{"formula": "O2 Pb1 (001) surface", "sg": "Pnma", "case": "14.1 Å thick film", "xc": "DFT-LDA", "remark": "doubtful: the cells may differ in a second way, such as a distortion that only some of them made, so their differences needn't come from the stated change", "electron affinity χ [eV]": 8.1}
{"formula": "Sc1 Zn2 Zr1", "sg": "Cmcm", "xc": "r2SCAN meta-GGA", "cell length a [Å]": 6.677, "b-axis length [Å]": 9.397, "c lattice constant [Å]": 4.688, "ρ [g/cm³]": 6.028, "mean NN distance [Å]": 2.864, "shortest interatomic distance d_min [Å]": 2.864}